First-principles data

Formula  Symmetry  Case  Method  Remark  Result
Fe-Pt-Pd compound Fe₄Pt₂Pd₃  No. 12  (100) surface plane, 12.0 Å slab  DFT-PBEsol  doubtful  spin polarisation in the vicinity of the Fermi level -61.64 %
Ni4Pd3Al  Fmmm  -  DFT (r2SCAN)  -  spin polarisation in the vicinity of the Fermi level -56.25 %; max. atomic spin moment ms 0.650 μ_B
Ca2FeO3Br  P4/nmm  -  BEEF-vdW  not the ground state; doubtful: differences from other cells or methods may come from unequal k-meshes, smearings or other settings  spin polarisation in the vicinity of the Fermi level -73.41 %
Nb-Ru-Co-Ag compound NbRuCoAg  No. 47  Pt substituting for Ru, 25% Pt-doped  DFT-PBEsol  doubtful: the average over energy may be far from the value at the Fermi level itself, and can even change the other way  spin polarisation in the vicinity of the Fermi level -23.69 %
NiCu3Al2  P3m1  Si substituting for Al (site 3 of 4), 25% Si  DFT (r2SCAN)  -  spin polarisation in the vicinity of the Fermi level -16.84 %; max. atomic spin moment ms 0.560 μ_B
CrSnO₂ (chromium tin oxide)  No. 194  -  r²SCAN+rVV10  -  spin polarisation in the vicinity of the Fermi level 8.89 %; max. atomic spin moment ms 2.619 μ_B
Ti₃SnN (titanium tin nitride)  No. 63  Fe substituting for Ti (15-fold site), 1 in every 18 substituted  HISS  -  spin polarisation in the vicinity of the Fermi level -6.06 %; net μ_spin per cell 3.192 μ_B; max. atomic spin moment ms 3.257 μ_B
K₂TiSnO₆ (potassium titanium tin oxide)  No. 99  In substituting for Sn, 1 in every 4 substituted  DFT (r2SCAN)  -  spin polarisation in the vicinity of the Fermi level -80.69 %
L12 Pt₃Mn  No. 221  Co substituting for Mn, 1 in every 8 substituted  SOGGA  -  spin polarisation in the vicinity of the Fermi level 12.83 %; net μ_spin per cell 32.58 μ_B; max. atomic spin moment ms 3.690 μ_B
Zr-Co-Zn compound Zr₃Co₂Zn  No. 123  neutral Co on the Zr site (next to 8 Co and 6 Zr), 24-atom simulation cell  DFT (r2SCAN)  -  spin polarisation in the vicinity of the Fermi level 38.84 %; max. atomic spin moment ms 2.156 μ_B
Er-Pd-In compound ErPd₂In  No. 225  neutral In on the Er site, 32-atom simulation cell  vdW-DF2  -  spin polarisation in the vicinity of the Fermi level -60.15 %; net μ_spin per cell 18.52 μ_B; max. atomic spin moment ms 2.590 μ_B
CaLa₂CrO₆ (calcium lanthanum chromium oxide)  No. 148  F substituting for O, 1 in every 18 substituted  DFT (r2SCAN)  -  spin polarisation in the vicinity of the Fermi level 100 %; net μ_spin per cell 7 μ_B; max. atomic spin moment ms 2.170 μ_B
L12 TiPt3  Pm-3m  Ru substituting for Ti, 1 in 8  DFT-PBEsol  -  spin polarisation in the vicinity of the Fermi level -11.75 %; net μ_spin per cell 3.842 μ_B; max. atomic spin moment ms 2.044 μ_B
V₄FeGe₃ (vanadium iron germanide)  No. 15  Co substituting for Fe, 1 in every 4 substituted  DFT (r2SCAN)  doubtful: the cells may be in different spin or electronic states, so their differences needn't come from the stated change  spin polarisation in the vicinity of the Fermi level -7.34 %; net μ_spin per cell 10.46 μ_B
Mg₇TiH₁₆ (magnesium titanium hydride)  No. 225  -  DFT (LDA)  doubtful  spin polarisation in the vicinity of the Fermi level 6.81 %
Co-Ni compound CoNi₂  No. 141  (001) surface plane, 5.2 Å slab  DFT-PBEsol  doubtful  spin polarisation in the vicinity of the Fermi level -80.04 %
V-Pt-Ni compound VPt₁₄Ni  No. 123  neutral Pt vacancy defect (site 5 of 5), 32-atom simulation cell  DFT (r2SCAN)  -  spin polarisation in the vicinity of the Fermi level 4.57 %; max. atomic spin moment ms 1.212 μ_B
La-Co-Ni compound LaCoNi  No. 187  neutral interstitial N, 24-atom simulation cell  DFT-PBEsol  -  spin polarisation in the vicinity of the Fermi level -4.56 %; net μ_spin per cell 2.149 μ_B; max. atomic spin moment ms 0.961 μ_B
Ba₄Fe₃PbO₁₂ (barium iron lead oxide)  No. 229  -  DFT-PBEsol  doubtful  spin polarisation in the vicinity of the Fermi level -39.50 %
Ni-Pt-Pd-Al compound Ni₅Pt₃Pd₆Al₂  No. 5  -  DFT-PBEsol  -  spin polarisation in the vicinity of the Fermi level -27.45 %; max. atomic spin moment ms 0.665 μ_B
Pt-Pd compound Pt₃Pd₅  No. 166  Ni substituting for Pd (site 3 of 3), 1 in every 20 substituted  MS0  -  spin polarisation in the vicinity of the Fermi level -10.00 %; net μ_spin per cell 9.273 μ_B; max. atomic spin moment ms 1.421 μ_B
Ba₂EuNbO₆ (barium europium niobium oxide)  No. 87  -  MS-PBEl  -  spin polarisation in the vicinity of the Fermi level 100 %; max. atomic spin moment ms 5.997 μ_B
FeSi (iron silicide)  No. 221  Ag substituting for Fe, 12.5% Ag-doped  DFT-PBEsol  -  spin polarisation in the vicinity of the Fermi level 12.51 %; net μ_spin per cell 0.499 μ_B; max. atomic spin moment ms 0.551 μ_B
TiBiSe₂ (titanium bismuth selenide)  No. 187  -  DFT-PBEsol  doubtful  spin polarisation in the vicinity of the Fermi level 0.48 %
Ti₃VC₂ (titanium vanadium carbide)  No. 194  Mn substituting for vanadium, 1 in every 8 substituted  DFT (r2SCAN)  doubtful  spin polarisation in the vicinity of the Fermi level 1.11 %; net μ_spin per cell 9.737 μ_B; max. atomic spin moment ms 3.911 μ_B
Co-Cu compound CoCu₃  No. 12  (010) surface plane, 4.9 Å slab  HISS  doubtful  spin polarisation in the vicinity of the Fermi level 1.27 %
VRu2Si  P4/mmm  Cr substituting for V, 1 in 8  hybrid DFT (HSE06)  -  spin polarisation in the vicinity of the Fermi level 87.72 %; max. atomic spin moment ms 3.239 μ_B
Fe-Ni-Ga compound FeNi₅Ga₂  No. 139  (100) surface plane, 9.2 Å slab  hybrid DFT (HSE06)  doubtful  spin polarisation in the vicinity of the Fermi level -1.94 %
Rh-Ni-Cu-Zn compound RhNiCuZn  No. 216  (110) surface plane, 6.1 Å slab  vdW-DF-cx  doubtful: the smearing may have much effect on the result  spin polarisation in the vicinity of the Fermi level -6.30 %; max. atomic spin moment ms 0.061 μ_B
Ta-V-Pd compound TaVPd₂  No. 99  -  LAK  -  spin polarisation in the vicinity of the Fermi level 29.90 %; max. atomic spin moment ms 0.939 μ_B
TiCu5  F-43m  V substituting for Ti, 1 in 4  DFT-PBEsol  -  spin polarisation in the vicinity of the Fermi level 8.53 %; max. atomic spin moment ms 1.770 μ_B
Cr-Pt-Cu compound CrPt₄Cu₃  No. 12  Pd substituting for Cu (next to 4 Cr and 8 Pt), 1 in every 12 substituted  DFT-PBEsol  doubtful: the average over energy may be far from the value at the Fermi level itself, and can even change the other way  spin polarisation in the vicinity of the Fermi level 27.84 %